{"compound": "Ti₂Sn", "system": "(101̄0) thin film, about 8 Å thick, with silicon in place of the outermost tin", "method": "DFT-r2SCAN", "DOS near EF (about ±0.2 eV) [states/eV per atom]": 0.877, "spin polarization P close to the Fermi level [%]": 7.80, "maximum site-projected spin moment [μ_B]": 0.759}